Calculations on an F atom (bonded to C; F-C 1.43 Å; one of 2 alike) of intact adsorbed hexafluorobutadiene on pristine monoclinic HfO₂(001) (θ = 0.95 nm⁻²) with r2SCAN+rVV10 (remark: the surface is metastable, as it has a lower form; at best metastable, as a reacted form is lower; a bond of the surface opens) yield a vertical distance above the highest heavy atom of the adsorbate-free surface of 1.4 Å.